- TiMoS3Se (R3m): GFN1-xTB (tight binding) (remark: doubtful: it relaxed to a cell whose proportions differ from the given one's by over 8%) DOS within ~0.2 eV of EF 0.633 states/eV per atom, VRH shear modulus G 15.98 GPa, VRH-averaged elastic modulus E 43.61 GPa, C11 135.0 GPa, C12 45.69 GPa, C13 16.59 GPa